Relaxed structures from a DFT study of HI adsorbed on bare monoclinic HfO2(-111)

They can include metastable forms and reference structures, such as a clean host or a free molecule. Learned potentials proposed many of the starting structures, and made any amorphous part.

A slab (HHf36IO72), relaxed in r2SCAN+rVV10 with the first 36 atoms held:
110
Lattice="11.8704 0 0 -4.9449 11.0328 0 0 0 26" pbc="T T F"
O 7.925 3.174 5
O 2.319 6.852 5
O -3.286 10.529 5
O 10.59 0.415 5.448
O 4.985 4.093 5.448
O -0.62 7.771 5.448
O 4.385 0.5 5.553
O -1.22 4.177 5.553
O 5.045 7.855 5.553
O 8.164 0.628 5.949
Hf 9.442 2.306 5.904
O 2.559 4.306 5.949
Hf 3.837 5.984 5.904
O -3.046 7.983 5.949
Hf -1.768 9.662 5.904
O 1.771 1.988 6.135
O 8.036 5.665 6.135
O 2.431 9.343 6.135
Hf 3.791 2.556 6.16
Hf -1.815 6.234 6.16
Hf 4.451 9.911 6.16
Hf 6.25 0.095 6.445
Hf 0.579 0.316 6.425
Hf 0.645 3.773 6.445
Hf 6.844 3.994 6.425
Hf 6.91 7.45 6.445
Hf 1.239 7.671 6.425
O 5.826 2.099 6.943
O 0.221 5.776 6.943
O 6.486 9.454 6.943
O -0.571 2.208 7.154
O 5.695 5.886 7.154
O 0.089 9.564 7.154
O 8.513 3.061 7.492
O 2.908 6.738 7.492
O -2.697 10.416 7.492
O 3.74 2.894 8.129
O -1.871 6.584 8.132
O 4.396 10.261 8.119
O 6.628 0.184 8.493
O 1.04 3.849 8.496
O 7.302 7.535 8.498
O 0.229 0.261 8.738
O 6.501 3.954 8.729
O 0.884 7.623 8.73
Hf 5.485 2.026 9.027
Hf -0.116 5.697 9.014
Hf 6.154 9.378 9.039
O 4.209 0.432 9.217
O -1.388 4.105 9.161
O 4.873 7.784 9.17
Hf -0.28 2.232 9.28
Hf 5.977 5.925 9.272
Hf 0.373 9.603 9.28
Hf 8.548 3.557 9.491
Hf 2.933 7.228 9.492
Hf -2.68 10.866 9.525
O 9.654 1.673 9.6
O 4.038 5.353 9.581
O -1.556 9.02 9.59
Hf 8.366 0.081 9.721
Hf 2.768 3.758 9.734
Hf -2.851 7.455 9.763
O 2.405 9.201 10.046
O 1.79 1.814 10.064
O 8.033 5.536 10.068
O 7.227 1.935 10.262
O 1.618 5.607 10.267
O -3.995 9.274 10.289
O 4.537 2.91 10.631
O -1.095 6.524 10.625
O 5.104 10.19 10.609
O -0.213 2.798 11.26
O 6.012 6.427 11.278
O 0.405 10.113 11.297
O 8.855 3.577 11.594
O 3.238 7.256 11.603
O -2.331 10.85 11.705
O 8.024 0.027 11.824
O 2.442 3.701 11.816
O -3.124 7.427 11.877
O 0.138 0.165 12.284
Hf 1.428 1.778 12.343
Hf 7.642 2.041 12.301
Hf 7.685 5.505 12.349
Hf 2.04 5.689 12.313
Hf 2.056 9.157 12.355
Hf -3.655 9.408 12.46
Hf 4.487 3.294 12.589
O 6.521 3.831 12.628
Hf -1.073 6.782 12.575
O 0.907 7.454 12.631
Hf 5.094 10.607 12.565
O 5.735 1.528 12.825
O 6.311 8.874 12.779
Hf -1.177 3.443 12.86
O 0.14 5.117 12.854
Hf 5.069 7.186 12.861
Hf -0.47 10.965 12.877
O 9.488 1.617 13.202
O 3.893 5.306 13.216
O 3.322 1.775 13.269
O -2.315 5.322 13.314
O -1.541 8.781 13.319
O 3.907 9.053 13.318
O 0.326 2.548 13.761
O 6.61 6.339 13.762
O 0.984 9.994 13.787
H -1.55 8.878 14.287
I -3.348 10.425 15.229

A slab (HHf36IO72), relaxed in r2SCAN+rVV10 with the first 36 atoms held:
110
Lattice="11.8704 0 0 -4.9449 11.0328 0 0 0 26" pbc="T T F"
O 7.925 3.174 5
O 2.319 6.852 5
O -3.286 10.529 5
O 10.59 0.415 5.448
O 4.985 4.093 5.448
O -0.62 7.771 5.448
O 4.385 0.5 5.553
O -1.22 4.177 5.553
O 5.045 7.855 5.553
O 8.164 0.628 5.949
Hf 9.442 2.306 5.904
O 2.559 4.306 5.949
Hf 3.837 5.984 5.904
O -3.046 7.983 5.949
Hf -1.768 9.662 5.904
O 1.771 1.988 6.135
O 8.036 5.665 6.135
O 2.431 9.343 6.135
Hf 3.791 2.556 6.16
Hf -1.815 6.234 6.16
Hf 4.451 9.911 6.16
Hf 6.25 0.095 6.445
Hf 0.579 0.316 6.425
Hf 0.645 3.773 6.445
Hf 6.844 3.994 6.425
Hf 6.91 7.45 6.445
Hf 1.239 7.671 6.425
O 5.826 2.099 6.943
O 0.221 5.776 6.943
O 6.486 9.454 6.943
O -0.571 2.208 7.154
O 5.695 5.886 7.154
O 0.089 9.564 7.154
O 8.513 3.061 7.492
O 2.908 6.738 7.492
O -2.697 10.416 7.492
O 3.736 2.89 8.129
O -1.872 6.579 8.133
O 4.4 10.263 8.122
O 6.634 0.186 8.496
O 1.034 3.853 8.498
O 7.302 7.532 8.497
O 0.229 0.269 8.735
O 6.494 3.944 8.728
O 0.887 7.624 8.736
Hf 5.484 2.02 9.032
Hf -0.122 5.709 9.027
Hf 6.16 9.376 9.039
O 4.21 0.429 9.202
O -1.391 4.107 9.185
O 4.877 7.785 9.176
Hf -0.291 2.244 9.278
Hf 5.983 5.923 9.271
Hf 0.376 9.607 9.291
Hf 8.535 3.547 9.488
Hf 2.936 7.227 9.497
Hf -2.677 10.855 9.495
O 9.652 1.676 9.598
O 4.04 5.353 9.569
O -1.557 9.023 9.58
Hf 8.371 0.078 9.73
Hf 2.776 3.776 9.727
Hf -2.851 7.449 9.768
O 8.029 5.519 10.05
O 2.422 9.202 10.043
O 1.776 1.822 10.054
O 7.224 1.93 10.279
O 1.618 5.602 10.271
O -3.979 9.278 10.28
O 4.526 2.898 10.633
O -1.096 6.549 10.641
O 5.129 10.201 10.611
O -0.209 2.788 11.293
O 6 6.411 11.274
O 0.427 10.122 11.297
O 8.863 3.57 11.603
O 3.237 7.245 11.606
O -2.369 10.935 11.642
O 8.056 0.022 11.837
O 2.429 3.677 11.811
O -3.197 7.377 11.858
Hf 1.513 1.717 12.211
O 0.156 0.19 12.346
Hf 7.612 2.008 12.33
Hf 2.018 5.673 12.324
Hf 2.077 9.142 12.348
Hf 7.667 5.503 12.35
Hf -3.571 9.385 12.453
Hf 4.492 3.251 12.599
O 6.511 3.809 12.597
Hf -1.108 6.893 12.6
O 0.91 7.446 12.619
Hf 5.135 10.584 12.569
Hf -1.26 3.506 12.802
O 6.345 8.858 12.769
O 5.728 1.493 12.879
O 0.126 5.098 12.878
Hf 5.072 7.186 12.858
Hf -0.514 10.816 12.928
O -1.555 8.873 13.033
O 9.506 1.654 13.232
O 3.879 5.277 13.209
O 3.301 1.729 13.261
O -2.328 5.338 13.301
O 3.933 9.039 13.314
O 0.35 2.549 13.842
O 6.589 6.311 13.768
O 1.028 9.957 13.79
H 0.289 1.901 14.558
I -3.328 10.423 15.216

A slab (HHf36IO72), relaxed in r2SCAN+rVV10 with the first 36 atoms held:
110
Lattice="11.8704 0 0 -4.9449 11.0328 0 0 0 26" pbc="T T F"
O 7.925 3.174 5
O 2.319 6.852 5
O -3.286 10.529 5
O 10.59 0.415 5.448
O 4.985 4.093 5.448
O -0.62 7.771 5.448
O 4.385 0.5 5.553
O -1.22 4.177 5.553
O 5.045 7.855 5.553
O 8.164 0.628 5.949
Hf 9.442 2.306 5.904
O 2.559 4.306 5.949
Hf 3.837 5.984 5.904
O -3.046 7.983 5.949
Hf -1.768 9.662 5.904
O 1.771 1.988 6.135
O 8.036 5.665 6.135
O 2.431 9.343 6.135
Hf 3.791 2.556 6.16
Hf -1.815 6.234 6.16
Hf 4.451 9.911 6.16
Hf 6.25 0.095 6.445
Hf 0.579 0.316 6.425
Hf 0.645 3.773 6.445
Hf 6.844 3.994 6.425
Hf 6.91 7.45 6.445
Hf 1.239 7.671 6.425
O 5.826 2.099 6.943
O 0.221 5.776 6.943
O 6.486 9.454 6.943
O -0.571 2.208 7.154
O 5.695 5.886 7.154
O 0.089 9.564 7.154
O 8.513 3.061 7.492
O 2.908 6.738 7.492
O -2.697 10.416 7.492
O 3.738 2.901 8.131
O -1.868 6.572 8.131
O 4.401 10.254 8.13
O 6.636 0.182 8.496
O 1.034 3.86 8.497
O 7.299 7.538 8.495
O 0.226 0.263 8.735
O 6.49 3.942 8.735
O 0.885 7.618 8.734
Hf 5.481 2.028 9.039
Hf -0.118 5.7 9.032
Hf 6.148 9.378 9.032
O 4.212 0.429 9.189
O -1.391 4.109 9.191
O 4.87 7.788 9.178
Hf -0.284 2.242 9.274
Hf 5.977 5.92 9.273
Hf 0.374 9.598 9.271
Hf 8.541 3.538 9.498
Hf 2.934 7.221 9.497
Hf -2.671 10.896 9.501
O 9.649 1.67 9.581
O 4.043 5.352 9.594
O -1.567 9.026 9.579
Hf 8.373 0.078 9.737
Hf -2.837 7.436 9.74
Hf 2.774 3.751 9.752
O 1.761 1.84 10.045
O 8.027 5.517 10.043
O 2.421 9.198 10.035
O 7.228 1.916 10.268
O 1.617 5.596 10.278
O -3.99 9.273 10.28
O -1.092 6.559 10.646
O 5.174 10.229 10.648
O 4.498 2.864 10.652
O -0.253 2.733 11.282
O 6.026 6.459 11.268
O 0.403 10.085 11.279
O 8.843 3.575 11.617
O 3.216 7.267 11.613
O -2.385 10.926 11.618
O 8.032 0.008 11.826
O 2.431 3.684 11.849
O -3.176 7.362 11.833
Hf 1.413 1.788 12.348
Hf 7.607 2.01 12.315
Hf 7.68 5.464 12.319
Hf 1.997 5.696 12.322
Hf 2.069 9.149 12.343
Hf -3.601 9.364 12.331
O 6.472 3.807 12.48
O 0.215 0.118 12.62
Hf 4.46 3.23 12.648
Hf -1.145 6.904 12.615
O 0.873 7.478 12.628
Hf 5.125 10.584 12.616
O 5.703 1.483 12.836
O 0.088 5.16 12.845
Hf -1.187 3.476 12.871
Hf 5.069 7.161 12.855
O 6.367 8.832 12.876
Hf -0.528 10.836 12.868
O 9.474 1.603 13.219
O 3.859 5.319 13.2
O -1.738 8.962 13.226
O 3.267 1.671 13.332
O -2.346 5.367 13.326
O 3.929 9.045 13.322
O 0.328 2.599 13.775
O 6.555 6.215 13.775
O 0.988 9.963 13.774
I 5.611 3.856 15.691
H 5.146 2.549 16.536
